{"formula": "InP", "case": "Si-vacancy pair (SiIn–VIn), in the q = -2 charge state", "xc": "r²SCAN", "Bader charge on a single P atom at 4.2 Å from the defect centre [e]": -1.03, "avg. Bader charge (4 In sites, 5.4 Å from defect center) [e]": 0.79, "Bader charge on a single In atom at 6.1 Å from the defect centre [e]": 0.79}